Task: estimate the r²SCAN-D4/SMD//B3LYP-D4 result for the aqueous cleavage of the Si-B bond of SiH2(OH)-BH3⁻ (a cluster model of boron-doped silicon) by HF2⁻ (3 further explicit waters, etchant at 1 mol/L, direct path with no adduct) (remark: this method missed its lab check; continuum solvation is poor at so high a charge).
Answer: Gibbs energy of the reactant complex relative to the separated reactants (25 °C) 20.0 kJ/mol, Gibbs energy of the first transition state relative to the separated reactants (H transfer, 25 °C) 95.6 kJ/mol, Gibbs energy of the intermediate relative to the separated reactants (with the bond whole, 25 °C) 41.1 kJ/mol, Gibbs energy of the second transition state relative to the separated reactants (Si-F forms and Si-B breaks, 25 °C) 50.4 kJ/mol and Gibbs energy of the product complex relative to the separated reactants (25 °C) -93.0 kJ/mol

Q: What does LC-ωPBE-D3(BJ)/SMD//B3LYP-D4 give for the aqueous HF + H₃PO₄ etch step that breaks the Si-O bond of the SiO₂ model cluster Si(OSiH₃)₂(OH)-OSiH₃ (associative reaction path, 1 M etchant as a preformed complex, 3 added explicit waters) (remark: this method missed its lab check)?
A: The Gibbs energy of the reactant complex relative to the separated reactants (25 °C) is 32.4 kJ/mol, the Gibbs energy of the first transition state relative to the separated reactants (Si-F forms, 25 °C) is 66.2 kJ/mol, the Gibbs energy of the first intermediate relative to the separated reactants (adduct, 25 °C) is 44.7 kJ/mol, the Gibbs energy of the second intermediate relative to the separated reactants (adduct, 25 °C) is 37.9 kJ/mol, the Gibbs energy of the third transition state relative to the separated reactants (Si-O breaks, 25 °C) is 43.8 kJ/mol and the Gibbs energy of the product complex relative to the separated reactants (25 °C) is 22.2 kJ/mol.

Task: estimate the PBE0-D3(BJ)/SMD//B3LYP-D4 result for the Si(NHSiH₃)(OSiH₃)(OH)-OSiH₃ + HF₂⁻ reaction in water (Si–O cleavage, silicon oxynitride cluster model) (with 3 extra explicit water molecules and 1 M etchant, via an associative route) (remark: this method missed its lab check).
Answer: Gibbs energy of the reactant complex relative to the separated reactants (25 °C) 14.4 kJ/mol, Gibbs energy of the first transition state relative to the separated reactants (Si-F forms, 25 °C) 48.9 kJ/mol, Gibbs energy of the first intermediate relative to the separated reactants (adduct, 25 °C) 37.0 kJ/mol, Gibbs energy of the second intermediate relative to the separated reactants (adduct, 25 °C) 38.1 kJ/mol, Gibbs energy of the third transition state relative to the separated reactants (Si-O breaks, 25 °C) 50.0 kJ/mol and Gibbs energy of the product complex relative to the separated reactants (25 °C) 15.3 kJ/mol

Q: What does r²SCAN-D4/SMD//B3LYP-D4 give for the rupture of the Si–N linkage of the Si(OH)₂-NH moiety in a ring-shaped silicon nitride model cluster, Si(OH)₂NH(SiH₂NH), by HF in water (direct reaction in 1 M etchant without forming an adduct, 3 extra explicit solvent waters) (remark: this method missed its lab check)?
A: The Gibbs energy of the reactant complex relative to the separated reactants (25 °C) is -0.4 kJ/mol, the Gibbs energy of the transition state relative to the separated reactants (Si-F forms and Si-N breaks, 25 °C) is 18.3 kJ/mol and the Gibbs energy of the product complex relative to the separated reactants (25 °C) is -114.3 kJ/mol.

Task: estimate the LC-ωPBE-D3(BJ)/SMD//B3LYP-D4 result for the aqueous cleavage of the Si-C bond of Si(OH)2F-CH3 (a cluster model of a low-k organosilicate) by water (3 further explicit waters, in pure water, direct path with no adduct) (remark: this method missed its lab check).
Answer: Gibbs energy of the reactant complex relative to the separated reactants (25 °C) 9.9 kJ/mol, Gibbs energy of the transition state relative to the separated reactants (Si-O forms, Si-C breaks and 3 H transfers, 25 °C) 184.3 kJ/mol and Gibbs energy of the product complex relative to the separated reactants (25 °C) -69.2 kJ/mol

Q: What does LC-ωPBE-D3(BJ)/SMD//B3LYP-D4 give for the aqueous cleavage of the Si-O bond of Si(CH3)2(CH2OC(O)(C(CH3)(=CH2)))-OCH3 by OH⁻ (with 3 extra explicit water molecules and 1 M etchant, via an associative route) (remark: this method missed its lab check)?
A: The Gibbs energy of the reactant complex relative to the separated reactants (25 °C) is 32.1 kJ/mol, the Gibbs energy of the first transition state relative to the separated reactants (Si-O forms, 25 °C) is 61.3 kJ/mol, the Gibbs energy of the intermediate relative to the separated reactants (adduct, 25 °C) is 51.1 kJ/mol, the Gibbs energy of the second transition state relative to the separated reactants (Si-O breaks, 25 °C) is 56.1 kJ/mol and the Gibbs energy of the product complex relative to the separated reactants (25 °C) is 5.4 kJ/mol.

Q: What does ωB97M-V/SMD//B3LYP-D4 give for the aqueous SiH₃-Cl + HF reaction (Si-Cl cleavage) (with 3 extra explicit water molecules and 1 M etchant, via an associative route) (remark: this method missed its lab check)?
A: The Gibbs energy of the reactant complex relative to the separated reactants (25 °C) is 23.9 kJ/mol, the Gibbs energy of the first transition state relative to the separated reactants (Si-F forms and 2 H transfers, 25 °C) is 27.5 kJ/mol, the Gibbs energy of the intermediate relative to the separated reactants (adduct, 25 °C) is 11.3 kJ/mol and the Gibbs energy of the product complex relative to the separated reactants (25 °C) is -9.3 kJ/mol.

Q: What does ωB97M-V/SMD//B3LYP-D4 give for the aqueous cleavage of the Si-O bond of Si(CH3)-O at a corner of the cage Si4O6, whose other corners bear H (a cluster model of a low-k organosilicate) by water (3 further explicit waters, in pure water, direct path with no adduct) (remark: this method missed its lab check)?
A: The Gibbs energy of the reactant complex relative to the separated reactants (25 °C) is 26.5 kJ/mol, the Gibbs energy of the transition state relative to the separated reactants (Si-O forms, Si-O breaks and 4 H transfers, 25 °C) is 84.6 kJ/mol and the Gibbs energy of the product complex relative to the separated reactants (25 °C) is -42.4 kJ/mol.

Task: estimate the LC-ωPBE-D3(BJ)/SMD//B3LYP-D4 result for the aqueous cleavage of the Si-O bond of SiF3-OAs(OH)2 (a cluster model of arsenic-doped oxide) by acid hydrolysis with H3O⁺ (with 3 extra explicit water molecules and 1 M etchant, via an associative route) (remark: this method missed its lab check; probably too high, as the hydronium must stay beside the bond).
Answer: Gibbs energy of the reactant complex relative to the separated reactants (25 °C) 37.6 kJ/mol, Gibbs energy of the first transition state relative to the separated reactants (Si-O forms, 25 °C) 51.8 kJ/mol, Gibbs energy of the first intermediate relative to the separated reactants (adduct, 25 °C) 40.5 kJ/mol, Gibbs energy of the second transition state relative to the separated reactants (H transfer, 25 °C) 56.1 kJ/mol, Gibbs energy of the second intermediate relative to the separated reactants (adduct, 25 °C) 51.0 kJ/mol and Gibbs energy of the third intermediate relative to the separated reactants (adduct, 25 °C) 43.5 kJ/mol

Task: estimate the LC-ωPBE-D3(BJ)/SMD//B3LYP-D4 result for the aqueous cleavage of the Si-Si bond of Si(OSiH3)(SiH3)2-SiH3 (a cluster model of silicon under its native oxide) by water (associative mechanism, in pure water, 3 extra water molecules treated explicitly) (remark: this method missed its lab check).
Answer: Gibbs energy of the reactant complex relative to the separated reactants (25 °C) 24.4 kJ/mol, Gibbs energy of the first transition state relative to the separated reactants (Si-O forms and 2 H transfers, 25 °C) 97.2 kJ/mol, Gibbs energy of the first intermediate relative to the separated reactants (adduct, 25 °C) 97.6 kJ/mol, Gibbs energy of the second transition state relative to the separated reactants (Si-Si breaks, 25 °C) 119.9 kJ/mol, Gibbs energy of the second intermediate relative to the separated reactants (with the bond broken and a new group on the center, 25 °C) 115.4 kJ/mol and Gibbs energy of the product complex relative to the separated reactants (25 °C) -59.6 kJ/mol

Q: What does ωB97M-V/C-PCM//B3LYP-D4 give for the oxidation by aqueous Cl₂ of the Si–Si bond in silicon modeled as a SiH(SiH₃)₂–SiH₃ cluster (oxidation by a one-step mechanism, 1 mol dm⁻³ etchant, 3 explicit water molecules added) (remark: this method missed its lab check)?
A: The Gibbs energy of the reactant complex relative to the separated reactants (25 °C) is 37.1 kJ/mol, the Gibbs energy of the transition state relative to the separated reactants (Si-Cl forms, Si-O forms, Si-Si breaks, Cl-Cl breaks and H transfer, 25 °C) is 104.4 kJ/mol and the Gibbs energy of the product complex relative to the separated reactants (25 °C) is -340.5 kJ/mol.

Q: What does ωB97M-V/C-PCM//B3LYP-D4 give for the aqueous cleavage of the Si-Si bond of Si(SiH3)2(OH)-SiH3 (a cluster model of silicon) by water (1 further explicit water, in pure water, direct path with no adduct) (remark: this method missed its lab check)?
A: The Gibbs energy of the reactant complex relative to the separated reactants (25 °C) is 13.4 kJ/mol, the Gibbs energy of the transition state relative to the separated reactants (Si-O forms, Si-Si breaks and H transfer, 25 °C) is 133.8 kJ/mol and the Gibbs energy of the product complex relative to the separated reactants (25 °C) is -73.0 kJ/mol.

Q: What does ωB97M-V/SMD//B3LYP-D4 give for the aqueous cleavage of the Si-C bond of Si(OH)3-CH2Cl (a cluster model of a low-k film, as made or after a plasma) by F⁻ (3 further explicit waters, etchant at 1 mol/L, associative path) (remark: this method missed its lab check)?
A: The Gibbs energy of the reactant complex relative to the separated reactants (25 °C) is 9.6 kJ/mol, the Gibbs energy of the first transition state relative to the separated reactants (Si-F forms, 25 °C) is 39.8 kJ/mol, the Gibbs energy of the intermediate relative to the separated reactants (adduct, 25 °C) is 33.1 kJ/mol, the Gibbs energy of the second transition state relative to the separated reactants (Si-C breaks and H transfer, 25 °C) is 124.6 kJ/mol and the Gibbs energy of the product complex relative to the separated reactants (25 °C) is -70.5 kJ/mol.

Task: estimate the LC-ωPBE-D3(BJ)/SMD//B3LYP-D4 result for acid hydrolysis of the Si–N bond in the silicon nitride cluster model Si(NH₂)₂F-NHSiH₃ by H₃O⁺ in aqueous solution (1 further explicit water, etchant at 1 mol/L, associative path) (remark: this method missed its lab check; with so few waters the separated reactants lie too high, so the etchant seems too reactive).
Answer: Gibbs energy of the reactant complex relative to the separated reactants (25 °C) -22.0 kJ/mol, Gibbs energy of the first transition state relative to the separated reactants (Si-O forms, 25 °C) -12.6 kJ/mol, Gibbs energy of the first intermediate relative to the separated reactants (adduct, 25 °C) -37.1 kJ/mol, Gibbs energy of the second transition state relative to the separated reactants (2 H transfers, 25 °C) -11.5 kJ/mol, Gibbs energy of the second intermediate relative to the separated reactants (adduct, 25 °C) -97.2 kJ/mol and Gibbs energy of the third transition state relative to the separated reactants (Si-O forms and H transfer, 25 °C) -27.0 kJ/mol

Q: What does LC-ωPBE-D3(BJ)/SMD//B3LYP-D4 give for the aqueous cleavage of the Si-H bond of Si(GeH3)2(OH)-H (a cluster model of SiGe) by F⁻ (3 further explicit waters, etchant at 1 mol/L, associative path) (remark: this method missed its lab check)?
A: The Gibbs energy of the reactant complex relative to the separated reactants (25 °C) is 21.6 kJ/mol, the Gibbs energy of the first transition state relative to the separated reactants (Si-F forms, 25 °C) is 47.9 kJ/mol, the Gibbs energy of the first intermediate relative to the separated reactants (adduct, 25 °C) is 40.4 kJ/mol, the Gibbs energy of the second intermediate relative to the separated reactants (with the bond broken and a new group on the center, 25 °C) is 98.1 kJ/mol and the Gibbs energy of the product complex relative to the separated reactants (25 °C) is -33.3 kJ/mol.

Q: What does PBE0-D3(BJ)/SMD//B3LYP-D4 give for the aqueous cleavage of the Si-O bond of Si(OH)3-OCH3 (a cluster model of deposited SiO2) by HF (with 3 extra explicit water molecules and 1 M etchant, via an associative route) (remark: this method missed its lab check)?
A: The Gibbs energy of the reactant complex relative to the separated reactants (25 °C) is 10.0 kJ/mol, the Gibbs energy of the first transition state relative to the separated reactants (Si-F forms, 25 °C) is 65.4 kJ/mol, the Gibbs energy of the first intermediate relative to the separated reactants (adduct, 25 °C) is 36.1 kJ/mol, the Gibbs energy of the second transition state relative to the separated reactants (2 H transfers, 25 °C) is 41.6 kJ/mol, the Gibbs energy of the second intermediate relative to the separated reactants (adduct, 25 °C) is 21.3 kJ/mol and the Gibbs energy of the third transition state relative to the separated reactants (Si-O breaks, 25 °C) is 24.8 kJ/mol.

Q: What does LC-ωPBE-D3(BJ)/SMD//B3LYP-D4 give for the aqueous cleavage of the Ta-O bond of TaO(OH)2-OTaO(OH)2 (a cluster model of Ta2O5) by acetic acid (3 further explicit waters, etchant at 1 mol/L, a path on which the metal first binds the new group) (remark: this method missed its lab check; includes the metal's uptake of water; the metal may hold too few waters; forms with a further bridge, which can be much lower, were left out)?
A: The Gibbs energy of the reactant complex relative to the separated reactants (25 °C) is -64.9 kJ/mol, the Gibbs energy of the first transition state relative to the separated reactants (Ta-O forms, 25 °C) is -60.4 kJ/mol, the Gibbs energy of the first intermediate relative to the separated reactants (with the bond whole and a new group other than water on the metal, 25 °C) is -107.8 kJ/mol, the Gibbs energy of the second transition state relative to the separated reactants (H transfer, 25 °C) is -94.7 kJ/mol, the Gibbs energy of the second intermediate relative to the separated reactants (with the bond whole and a new group other than water on the metal, 25 °C) is -94.6 kJ/mol and the Gibbs energy of the third transition state relative to the separated reactants (Ta-O breaks, 25 °C) is -28.6 kJ/mol.

Task: estimate the LC-ωPBE-D3(BJ)/SMD//B3LYP-D4 result for the splitting of Sn(OH)₃-OSn(OH)₃ (model cluster for SnO₂) at its Sn–O bond by aqueous HF with two etchant molecules taking part (via initial addition of the incoming ligand to the metal, 1 M etchant as a preformed complex, 3 added explicit waters) (remark: this method missed its lab check; includes the metal's uptake of water; the metal may hold too few waters; forms with a further bridge, which can be much lower, were left out).
Answer: Gibbs energy of the reactant complex relative to the separated reactants (25 °C) -76.6 kJ/mol, Gibbs energy of the first transition state relative to the separated reactants (Sn-F forms and H transfer, 25 °C) -67.5 kJ/mol, Gibbs energy of the first intermediate relative to the separated reactants (with the bond whole and a new group other than water on the metal, 25 °C) -131.0 kJ/mol, Gibbs energy of the second transition state relative to the separated reactants (Sn-F forms and H transfer, 25 °C) -86.9 kJ/mol, Gibbs energy of the second intermediate relative to the separated reactants (with the bond whole and a new group other than water on the metal, 25 °C) -155.9 kJ/mol and Gibbs energy of the third transition state relative to the separated reactants (Sn-O breaks, 25 °C) -86.8 kJ/mol

Q: What does ωB97M-V/C-PCM//B3LYP-D4 give for the aqueous cleavage of the Si-O bond of Si(OH)3-OH by water (3 further explicit waters, in pure water, associative path) (remark: this method missed its lab check)?
A: The Gibbs energy of the reactant complex relative to the separated reactants (25 °C) is 9.4 kJ/mol, the Gibbs energy of the first intermediate relative to the separated reactants (adduct, 25 °C) is 59.4 kJ/mol, the Gibbs energy of the second intermediate relative to the separated reactants (adduct, 25 °C) is 98.7 kJ/mol, the Gibbs energy of the third intermediate relative to the separated reactants (adduct, 25 °C) is 60.9 kJ/mol, the Gibbs energy of the fourth transition state relative to the separated reactants (Si-O breaks, 25 °C) is 60.9 kJ/mol and the Gibbs energy of the product complex relative to the separated reactants (25 °C) is 9.2 kJ/mol.

Task: estimate the PBE0-D3(BJ)/SMD//B3LYP-D4 result for the Si(OH)₂-Si + HO₂⁻ reaction (aqueous Si-Si oxidation, Si(100) modeled as an edge of the H-terminated Si10 cage) (1 M etchant, +3 explicit H2O, multi-step oxidation) (remark: this method missed its lab check).
Answer: Gibbs energy of the reactant complex relative to the separated reactants (25 °C) -22.4 kJ/mol, Gibbs energy of the first transition state relative to the separated reactants (Si-O forms, 25 °C) 19.4 kJ/mol, Gibbs energy of the intermediate relative to the separated reactants (adduct, 25 °C) 6.9 kJ/mol, Gibbs energy of the second transition state relative to the separated reactants (Si-O forms, Si-Si breaks, O-O breaks and H transfer, 25 °C) 3.2 kJ/mol and Gibbs energy of the product complex relative to the separated reactants (25 °C) -513.4 kJ/mol

Task: estimate the ωB97M-V/SMD//B3LYP-D4 result for the tin-oxo resist model compound Sn(CH₃)(OH)₂-OSn(OH)₂CH₃ undergoing Sn–O cleavage by NH₃ in aqueous medium (explicit solvation by 3 further H2O, 1 mol dm⁻³ etchant, mechanism in which the metal first coordinates the new ligand) (remark: this method missed its lab check; includes the metal's uptake of water; the metal may hold too few waters; forms with a further bridge, which can be much lower, were left out).
Answer: Gibbs energy of the reactant complex relative to the separated reactants (25 °C) 7.1 kJ/mol, Gibbs energy of the first transition state relative to the separated reactants (Sn-N forms, 25 °C) 19.9 kJ/mol, Gibbs energy of the first intermediate relative to the separated reactants (with the bond whole and a new group other than water on the metal, 25 °C) -9.5 kJ/mol, Gibbs energy of the second transition state relative to the separated reactants (2 H transfers, 25 °C) 15.4 kJ/mol, Gibbs energy of the second intermediate relative to the separated reactants (with the bond whole and a new group other than water on the metal, 25 °C) -29.9 kJ/mol and Gibbs energy of the third transition state relative to the separated reactants (Sn-O breaks, 25 °C) -5.3 kJ/mol

Task: estimate the ωB97M-V/SMD//B3LYP-D4 result for Si-C bond breaking by HF₂⁻ in the water-solvated SiF₃-CH₃ cluster model of a low-permittivity organosilicate (with 2 extra explicit water molecules and 1 M etchant, via an associative route) (remark: this method missed its lab check).
Answer: Gibbs energy of the reactant complex relative to the separated reactants (25 °C) 26.6 kJ/mol, Gibbs energy of the first transition state relative to the separated reactants (Si-F forms and H transfer, 25 °C) 30.7 kJ/mol, Gibbs energy of the first intermediate relative to the separated reactants (adduct, 25 °C) 6.3 kJ/mol, Gibbs energy of the second intermediate relative to the separated reactants (adduct, 25 °C) 38.7 kJ/mol, Gibbs energy of the third transition state relative to the separated reactants (Si-C breaks and H transfer, 25 °C) 115.2 kJ/mol and Gibbs energy of the product complex relative to the separated reactants (25 °C) -122.0 kJ/mol

Task: estimate the DLPNO-CCSD(T)/CBS//B3LYP-D4 plus ωB97M-V/SMD solvation result for the reaction of the HF₂⁻ anion with Si(GeH₃)(OH)₂–GeH₃ (model compound for SiGe) that cleaves the Si–Ge linkage in water (with 3 extra explicit water molecules and 1 M etchant, via an associative route) (remark: this method missed its lab check).
Answer: Gibbs energy of the reactant complex relative to the separated reactants (25 °C) 18.0 kJ/mol, Gibbs energy of the first transition state relative to the separated reactants (Si-F forms, 25 °C) 59.7 kJ/mol, Gibbs energy of the first intermediate relative to the separated reactants (adduct, 25 °C) 41.0 kJ/mol, Gibbs energy of the second transition state relative to the separated reactants (Si-Ge breaks, 25 °C) 40.1 kJ/mol, Gibbs energy of the second intermediate relative to the separated reactants (with the bond broken and a new group on the center, 25 °C) 18.7 kJ/mol and Gibbs energy of the third transition state relative to the separated reactants (H transfer, 25 °C) 41.3 kJ/mol

Q: What does PBE0-D3(BJ)/SMD//B3LYP-D4 give for the aqueous cleavage of the Si-O bond of Si(OH)F2-OSiH3 (a cluster model of SiO2) by H3PO4 (3 further explicit waters, etchant at 1 mol/L, associative path) (remark: this method missed its lab check)?
A: The Gibbs energy of the reactant complex relative to the separated reactants (25 °C) is 7.3 kJ/mol, the Gibbs energy of the first transition state relative to the separated reactants (Si-O forms, 25 °C) is 36.4 kJ/mol, the Gibbs energy of the first intermediate relative to the separated reactants (adduct, 25 °C) is 26.6 kJ/mol, the Gibbs energy of the second intermediate relative to the separated reactants (adduct, 25 °C) is 46.4 kJ/mol, the Gibbs energy of the third transition state relative to the separated reactants (Si-O breaks, 25 °C) is 49.0 kJ/mol and the Gibbs energy of the product complex relative to the separated reactants (25 °C) is 34.3 kJ/mol.